Calculated properties

MnZrF6 [R-3]; r2SCAN meta-GGA (remark: doubtful); harmonic mean of the directional hole effective masses: 1.881 m_0
sodium silver bromide (Na2AgBr3) [Immm]; r²SCAN+D4; harmonic mean of the directional hole effective masses: 1.332 m_0
InGa5Se5S [Cm]; rVV10; harmonic mean of the directional hole effective masses: 0.108 m_0; GH: 17.46 GPa; Hill-averaged Young's modulus: 44.16 GPa; Poisson's ratio (Hill): 0.265
scandium vanadium oxide (ScVO4) [Cmcm]; r2SCAN meta-GGA (remark: doubtful); harmonic mean of the directional hole effective masses: 1.998 m_0